We ran DFT-PBEsol on GeO8Si3 in P-4m2, tetragonal (remark: doubtful: the cell and its end members may not have kept one structure) and found that its energy of mixing from SiO2 and GeO2 in the Fd-3m structure is 5.695 meV/atom.